Calculated properties

AuLi2F3 (I4/mmm, #139) by PBEsol (remark: doubtful: it relaxed to a cell whose proportions differ from the given one's by over 8%) → volume 12.3 Å³ per atom